Calculated properties

Fe1 Pt9 Ti2 [P4/mmm] was studied in PBEsol (remark: not the ground state), where its bulk modulus equals 264 GPa.
TaTiW2Co8 [P3m1] was studied in PBEsol, where its bulk modulus equals 285 GPa.